First-principles data

## freestanding ZrO2 membrane with (111) faces and 3 cation layers, derived from the cubic Fm-3m polymorph, bare, held to its symmetry
LDA on r2SCAN+rVV10 geometries results
remark: not checked against measurements; keeps its phase only while its symmetry is held
γ_surf (mean of both faces): 1.28 J/m2
energy with respect to the bulk monoclinic (P21/c) phase: 688.8 meV per cation
absolute vacuum-level difference between the two surfaces: 0.00 eV

## a free-standing (010) film of 8 cation layers cut from monoclinic (P21/c) HfO2, bare
HSE06 on r2SCAN+rVV10 geometries results
remark: not checked against measurements
γ_surf (mean of both faces): 1.45 J/m2
energy with respect to the bulk monoclinic (P21/c) phase: 299.0 meV per cation
absolute vacuum-level difference between the two surfaces: 0.00 eV

## a free-standing (011) film of 4 cation layers cut from polar orthorhombic (Pca21) Hf0.5Zr0.5O2, polar axis c, Hf and Zr in alternate planes, with 3 H2O taken up on each face and 1 × (H⁺ taken off on the positive face and H⁺ added on the negative face) per 37 Å² cell
LDA on r2SCAN+rVV10 geometries results
remark: not checked against measurements
γ_surf (mean of both faces, relative to the crystal and free H2O at 0 K): -0.49 J/m2
E_form from bulk monoclinic P21/c and free molecular H2O at 0 K: -243.9 meV per cation
polymorph energy of the bulk from which the slab was cut, measured from the monoclinic (P21/c) bulk: 43.3 meV per cation
change in total energy per cell when the adsorbate-free film takes up H2O (negative if stabilizing): -11.281 eV